Simulation summary

1. clean Co(0001) surface, C atom (in C4H9S; bonded to 3 H and C) of reacted BuSH (split into C4H9S (on Co) and H (on Co)), adsorption density 1.19 nm⁻²: PBEsol ΔSCF on r2SCAN+rVV10 geometries (remark: not checked against measurements; other products may be lower; the hole is probably overscreened in this small cell) core-level C 1s binding-energy shift (relative to C bonded to 3 H and C in gaseous BuSH, after adding the adsorbate-free surface's work function) -1.11 eV
2. N on Se's site in free-standing monolayer 1T-SnSe2: rev-vdW-DF2 (remark: a lower bound, as the guest's own compounds aren't counted; not checked against measurements) neutral defect formation energy (Sn-rich, N from N2 gas) 2.29 eV, neutral defect formation energy (Se-rich, N from N2 gas) 2.70 eV
3. amorphous In2O3, In atom (bonded to 6 O; 3.16 Å from the defect) at interstitial H (charge -1; as H on metal; nearest metals In at 1.8 Å, In at 2.0 Å, In at 2.8 Å, In at 3.2 Å and In at 3.3 Å): LAK on r2SCAN geometries (remark: such values missed their lab check, which had only other elements; a learned potential made the glass; usually not the lowest form at this charge) indium-115 quadrupolar coupling C_Q -276 MHz
4. monoclinic ZrO2 (P21/c) alloyed with Lu and Ta at 12.5% and 12.5% of the metal sites, respectively, zero stress, one Zr24Lu4Ta4O64 special quasirandom structure (SQS): LDA average low-frequency dielectric constant at constant strain 19.8, smallest eigenvalue of the static ε_r tensor at zero strain change 15.9, intermediate principal component of the static permittivity tensor (clamped) 20.7, greatest principal value of the static relative permittivity tensor at zero strain change 22.7
5. dissociation of adsorbed CHNH into adsorbed HCN and H on the N/Ti-terminated TiN(100) surface: harmonic transition-state theory on rev-vdW-DF2 (remark: this method missed its lab check on barriers) log10 of the rate constant of the forward reaction in s⁻¹ at 200 °C -1.6, log10 of the rate constant of the forward reaction in s⁻¹ at 300 °C 1.0, log10 of the rate constant of the forward reaction in s⁻¹ at 400 °C 2.9, log₁₀(k_−1/s⁻¹), reverse step, per site with θ = 1 for each reacting adsorbate, T = 300 °C 7.7
6. gas-phase reaction GeMe3(iBu) → GeHMe3 + Me2C=CH2: transition-state theory on PBE0-D3(BJ) (remark: not checked against measurements) lg(k∞/s⁻¹) at T = 200 °C -25.5, lg(k∞/s⁻¹) at T = 300 °C -18.8, lg(k∞/s⁻¹) at T = 400 °C -14.0
7. Ir (No. 225), monovacancy (V_Ir): RPBE + transition-state theory with r2SCAN vibrations (remark: the same calculation in r2SCAN missed its lab check on diffusion in compounds, but not in pure metals) lg D of the migrating defect, D in cm² s⁻¹, 300 °C -22.2
8. Ru (P63/mmc), under a constant hydrostatic pressure of 8 GPa, in tension along [2-1-10], other stresses relaxed, stress and strain counted from the hydrostatic state: RPBE (remark: not checked against measurements) theoretical tensile strength, taken at the first true-stress peak 30.4 GPa, engineering tensile strain at peak stress 12.5 %
9. H-terminated Si(100)-(2×1), one H per surface dimer atom, reaction Si-H* + Si3H8 → Si-SiH2(SiH3)* + SiH4, 1.18 nm² surface unit cell, gas-phase pressure of 10 Pa: transition-state theory on ωB97M-V//r2SCAN+rVV10 (remark: r2SCAN+rVV10 missed its lab check on sticking probabilities; with estimated vibrations) base-10 logarithm of the unimolecular rate constant from the adsorbed state in s⁻¹ at 250 °C -12.6
10. the aqueous cleavage of the Si-N bond of Si(NHSiH3)F2-NHSiH3 (a cluster model of silicon nitride) by acid hydrolysis with H3O⁺, 3 further explicit waters, etchant at 1 mol/L, associative path: ωB97M-V/C-PCM//B3LYP-D4 (remark: this method missed its lab check; ωB97M-V's Si-N barriers are far below those from measured etch rates) Gibbs free energy barrier at 25 °C (largest rise from the reactants or any preceding minimum) 53.4 kJ/mol, log10 k (Eyring, per bond, k in s⁻¹, 25 °C, 1 M etchant) 3.4
11. Ge–Si bond cleavage in Ge(SiH3)(OH)2-SiH3 (a cluster model of SiGe) by HF2⁻ in aqueous solution, explicit solvation by 3 further H2O, 1 mol dm⁻³ etchant, by an associative mechanism: B3LYP-D4/C-PCM (remark: this method missed its lab check; ωB97M-V's barriers for Ge and SiGe are far above those from measured etch rates) Gibbs energy change at 25 °C on going from the structure at the foot of the ωB97M-V barrier to the one at its top 150.2 kJ/mol
12. gas-phase reaction AlH2(NHtBu) → AlH + tBuNH2: CCSD(T)//PBE0-D3(BJ) (remark: not checked against measurements) ΔH‡_298K for a single step 276.8 kJ/mol
13. gaseous 1,1-dimethylhydrazine (Me2NNH2), C atom (bonded to 3 H and N; one of 2 alike), isolated molecule: RPBE ΔSCF on r2SCAN+rVV10 geometries C 1s binding energy (referenced to the vacuum level, calibrated to one measured line) 291.22 eV, ΔE_B(C 1s) relative to C bound to 4 H in CH4(g) 0.38 eV
14. the reaction MoH(Cp)* → MoH* + (Cp)* on Mo(110): RPBE//rev-vdW-DF2 (remark: this method puts whole depositions too far uphill) reaction energy relative to isolated adsorbed species, without coadsorbate interactions 0.10 eV
15. Mg/Ti co-substituted wurtzite GaN with cation-site fractions of 8.33% Mg and 8.33% Ti, (0001) thin film under +2% biaxial strain, one quasirandom Ga40Mg4Ti4N48 supercell: LDA (remark: not checked against measurements) squared thickness-mode coupling factor k_t² 5.5 %
16. gaseous ZnHPh⁺, doublet, cation of: hydrido(phenyl)zinc: ωB97X-D3(BJ) distance from central Zn to ligand H 1.517 Å, distance from central Zn to ligand C 2.019 Å, angle C-Zn-H 180 degrees
17. amorphous indium gallium zinc oxide with an atomic ratio of In:Ga:Zn = 1:1:4, Zn atom (bonded to 4 O at 1.95 to 2.02 Å), quenched sample no. 3, free of defects: LAK on r2SCAN geometries (remark: such values missed their lab check; a learned potential made the glass) ⁶⁷Zn C_Q 16.8 MHz
18. rock-salt MgO supercell with 4 of its 16 Mg atoms replaced by Sr, stress-free SQS, one configuration, sp. gr. Cm, pseudocubic c ≥ b ≥ a: LDA (remark: not checked against measurements) unit cell parameter a 4.419 Å, b 4.419 Å, unit-cell dimension c 4.503 Å, V_f.u. 21.98 Å^3, largest deviation of α, β or γ from 90° 0.6 degrees
19. aqueous hydrolysis of the silicon–nitrogen bond by H2O in silicon nitride modeled as the Si(NH2)F2-NHSiH3 cluster, neat H₂O, associative path, 3 added explicit H₂O: ωB97M-V/C-PCM//B3LYP-D4 (remark: this method missed its lab check; the change with temperature is unreliable; probably overstates the barrier, as another protonated group would leave first; another path, with a much lower barrier, may be taken instead; ωB97M-V's Si-N barriers are far below those from measured etch rates) log10 of the per-bond transition state theory rate in s⁻¹ at 80 °C in pure H2O 3.8, log10 of the per-bond transition state theory rate in s⁻¹ at 160 °C in pure H2O 4.3
20. gaseous TaMeCl4, name: tetrachloro(methyl)tantalum: binary-encounter-Bethe (BEB) theory on Hartree-Fock orbitals with an ωB97M-V threshold (remark: not checked against measurements; Hartree-Fock's electronic state may differ from DFT's) total electron impact ionisation cross-section at 100 eV 17.8 Å², total electron impact ionisation cross-section at 200 eV 14.0 Å², total electron impact ionisation cross-section at 500 eV 8.11 Å², total electron impact ionisation cross-section at 1000 eV 4.89 Å²
21. isolated slab with 6 metal-atom layers built from bulk non-polar Pbcn HfO2 in the (001) orientation, reference cell for hkl: 4.9 × 5.7 × 5.2 Å, adsorbate loading per face: 2 H2O per 28 Å²: HSE06 on r2SCAN+rVV10 geometries (remark: this method missed its lab check; sensitive to the arrangement of H; the k-mesh can miss a band edge) bulk-referenced ionization potential (average of the two surfaces) 7.89 eV
22. wurtzite Al0.67Sc0.33N with Hf on 4.17% of the cation sites and C on 4.17% of the anion sites, fully relaxed, single Al30Sc16Hf2C2N46 SQS, single domain: HSE06 (remark: not checked against measurements) piezoelectric tensor element e33 2.88 C/m2, piezoelectric tensor element e31 -0.75 C/m2, piezoelectric tensor element e15 -0.19 C/m2, clamped-film piezoelectric coefficient e31,f -2.76 C/m2
23. gas-phase dissociation Ge(vinyl)4 → Ge(vinyl)3 + C2H3: B2GP-PLYP-D3(BJ)//ωB97X-D3(BJ) (remark: not checked against measurements) bond cleavage energy at 0 K 3.70 eV
24. cubic BAs (No. 216), substitutional C impurity at the B site (C_B), q = +1, defect density 1×10²⁰ cm⁻³, RTA at 300 K, without phonon-carrier scattering: HSE06 (partly with r2SCAN force constants) + T-matrix and Boltzmann transport (remark: the same calculation in r2SCAN missed its lab check on dopants that give free carriers) cut-off frequency below which phonon modes account for 50% of the lattice heat conduction 5.3 THz, mean free path below which phonons carry 50% of the heat 530 nm
25. t-Hf0.5Zr0.5O2:Sc (P42/nmc) with 12.5% Sc on the cation sublattice and 3.12% charge-compensating V_O on the O sublattice, Hf14Zr14Sc4O62 SQS supercell, one configuration, matched to the polar phase's (001) plane at -2% biaxial strain, own lowest-energy orientation: r2SCAN+rVV10 mean q_B(Sc) 2.12 e, mean q_B(Hf) 2.73 e, mean q_B(Zr) 2.69 e, mean q_B(O) -1.36 e
26. clean W(100) surface, one impact of a neutral 15 eV He atom, incidence: normal, impact parameters: 1.65 Å and 1.80 Å (two first-layer W atoms), slab temperature: 0 K, depth origin: topmost host atom, positive downward: r2SCAN molecular dynamics (remark: one trajectory, not a mean) potential energy gain after 16.2 fs 14.11 eV, potential energy gain after 18.8 fs 7.77 eV, potential energy gain after 25.7 fs 2.35 eV, potential energy gain after 28.4 fs 1.06 eV, potential energy gain after 31.1 fs 0.62 eV, potential energy gain after 36.2 fs 0.53 eV
27. CCHCHCHC(ads) → CHCHCHC(ads) + C(ads) on mixed-terminated (Al/Sc) Al3Sc(111): harmonic transition-state theory on r2SCAN+rVV10//rev-vdW-DF2 (remark: the same calculation in rev-vdW-DF2 missed its lab check on barriers) log10 of the rate constant of the forward reaction in s⁻¹ at 200 °C 0.4, log10 of the rate constant of the forward reaction in s⁻¹ at 300 °C 2.5, log10 of the rate constant of the forward reaction in s⁻¹ at 400 °C 4.1
28. Pca2₁ ZrO2 with Mg on 3.12% and W on 3.12% of the cation sites, zero stress, one Zr30MgWO64 special quasirandom structure (SQS): LDA (remark: not checked against measurements) a lattice parameter 5.205 Å, lattice parameter b 5.006 Å, cell length c 5.025 Å
29. AlAs, substitutional O impurity at the As site (O_As), charge state +1, off-center O, free-carrier scattering neglected, defect concentration 1×10²⁰ cm⁻³: r2SCAN + T-matrix and Boltzmann transport (remark: this method missed its lab check on dopants that give free carriers; the defect's scattering is probably a little low) average defect scattering rate of 0.5 THz phonons from the force-constant difference alone 0.029 ns⁻¹, average defect scattering rate of 1 THz phonons from the force-constant difference alone 0.61 ns⁻¹, average defect scattering rate of 1.5 THz phonons from the force-constant difference alone 5.0 ns⁻¹, average defect scattering rate of 2 THz phonons from the force-constant difference alone 34 ns⁻¹, average defect scattering rate of 3 THz phonons from the force-constant difference alone 73 ns⁻¹, average defect scattering rate of 4 THz phonons from the force-constant difference alone 100 ns⁻¹
30. InGaZnO4 in the amorphous phase, In atom (with a share of the trapped electrons; neighbours O at 2.13, 2.19, 2.20 and 2.51 Å; nearest metal Zn at 2.75 Å; 3.85 Å from the defect) at an O vacancy holding one H (charge -1; as H on metal; the missing O was bonded to 1 Ga and 2 Zn; nearest metals Ga at 1.7 Å, Zn at 1.9 Å, Zn at 2.1 Å, Ga at 3.2 Å and Ga at 3.6 Å): r2SCAN ΔSCF (remark: not checked against measurements; a learned potential made the glass; it may ionize in a larger cell; metals trap two of the electrons, and in HSE06 such forms are almost never as stable as charge +1; without the cell's charged background, about 0.2 eV higher per unit of positive charge) ΔE_B(In 3d) with respect to the pristine-film In average -0.79 eV
31. non-crystalline Al2O3 with 7.2 surface OH groups per square nanometer, bis(ethylbenzene)molybdenum adsorbed on a full inhibitor layer of bis(dimethylamino)dimethylsilane (bound by SiMe2(NMe2)2 + H* → SiC4H12N* + C2H7N; 1.8 per nm²), less one molecule per cell,, 1.11 nm² surface unit cell, gas-phase pressure of 10 Pa: transition-state theory on HSE06-D3(BJ)//r2SCAN+rVV10 (remark: not checked against measurements; crowded by its periodic images; one patch of a glass that a learned potential made; the slab has a lower form; with estimated vibrations) log10 of the equilibrium fractional coverage by the intact molecule at 250 °C, ignoring reactions -1.6
32. V_O with H and F added, near the amorphous HfO2/amorphous InGa3Zn2O8 interface, d_int = 0.7 Å (in a-InGa3Zn2O8, from interface #1): HISS (remark: one site in one model; shallow levels aren't counted; the passivant doesn't stay bonded at the defect) stable charge state at the a-InGa3Zn2O8 VBM 2 e, most stable charge state when E_F lies at the CBM of a-InGa3Zn2O8 0.00 e